[r2SCAN0] HP2-silicon disulfide [#14]: computed largest spacing between adjacent energy levels near the Fermi level = 4.795 eV, computed electronic gap between occupied and empty levels = 4.795 eV
[BEEF-vdW] (100) Ga3N2P surface [#44], film 10.2 angstroms in thickness: ionization potential (IP) = 5.7 eV
[SevenNet-0 (machine-learned potential)] Co6HfZrTiSi6 [Fmm2]: isotropic aggregate VS = 2.601 km/s, θD from elastic constants = 369.0 K
[DFT-PBEsol] Y3ZrIr8 [#8], neutral yttrium vacancy (V_Y) (next to 12 Ir, 1 Y and 3 Zr), 36-atom supercell (remark: doubtful: the average over energy may be far from the value at the Fermi level itself, and can even change the other way): DOS near EF (about ±0.4 eV) = 0.795 states/eV per atom
[DFT-r2SCAN] MgCdAgCu [F222] (remark: doubtful: the cell and its end members may not have kept one structure): ΔE_mix vs. I4/mmm MgAg2Cu and I4/mmm MgCd2Cu = -23.94 meV/atom
[DFT-HSE06] ilmenite-type LiNbO3 [R-3]: computed largest spacing between adjacent energy levels near the Fermi level = 5.622 eV, computed electronic gap between occupied and empty levels = 5.622 eV; vs expt.: LiNbO3 (ferroelectric, R3c): optical gap 3.78 eV (direct, optical absorption)
[MACE-MPA-0+D3(BJ) (machine-learned potential)] monoclinic strontium orthosilicate: formation enthalpy = -3.3 eV per atom; vs expt.: formation enthalpy -2329 kJ/mol (monoclinic)
[r2SCAN+SOC] (100) LaAg3Al surface [#107], film 8.6 angstroms in thickness (remark: doubtful: it includes the strain energy of another functional's geometry): surface energy σ = 1.0 J/m^2
[PBEsol+DMFT] RhPdO2 [R-3m]: largest persistent d-electron local moment in the paramagnet = 0.137 μ_B, maximum equal-time d-shell moment = 1.033 μ_B
[r2SCAN+SOC] ScTe2 [#12]: DOS near EF (about ±0.4 eV) = 0.317 states/eV per atom
[DFT-r2SCAN] ThCr2Si2-type NdCo2P2 (remark: doubtful: it includes the strain energy of another functional's geometry): formation enthalpy = -1.0 eV per atom
[DFT-r2SCAN] ordered Mo0.5W0.5Pd2 [#59]: volume per atom = 15 Å^3/atom
[PET-OMat-S (machine-learned potential)] ScIr2Co [#12]: G_Hill = 90.23 GPa, Young's modulus (Voigt–Reuss–Hill average) = 237.1 GPa, elastic constant C11 = 282.6 GPa, elastic constant C12 = 168.2 GPa, elastic constant C13 = 181.7 GPa, elastic constant C33 = 279.9 GPa
[DFT-PBEsol] Au2InSn, (100)-oriented film, ~8 Å slab cut parallel to the {11-20} planes of the hexagonal parent structure: vacuum work function = 4.4 eV
[DFT-HSE06] Y2Rh2In [#71]: computed E_gap = 0.0 eV
[DFT-HSE06] (001) bismuth indate surface [#62], film 11.2 angstroms in thickness: surface energy σ = 0.7 J/m^2